DFT results

When Pt$_3$Cs$_2$Po$_4$ (space group Fmmm) is calculated with r2SCAN shifted to the HSE06 gap with spin–orbit coupling, the refractive index at 589 nm for light polarized along a is 3.61, the refractive index along the b axis at 589 nm is 3.73 and the refractive index along the c axis at 589 nm is 2.71.